Simulation summary

* short-circuited TaN(111)/Hf0.5Zr0.5O2(100)/TaN(111) heterostructure with Ta-terminated TaN and with Hf0.5Zr0.5O2 in the tetragonal P42/nmc phase, 8 cation planes thick, ordered alloy, clamped to the polar phase's lattice, pseudocubic indices, fourfold axis in the plane along the polar phase's long axis, rock-salt TaN strained to fit the film, abrupt single-domain model: PBEsol with a finer k-mesh on r²SCAN+rVV10 geometries (remark: the same calculation in HSE06 missed its lab check; some inner layers became distorted; an electrode reconstructed; rough, as the potential in the film isn't linear) mean electron SBH of the two contacts 0.40 eV, hole Schottky barrier φ_p (top and bottom interface average) 3.72 eV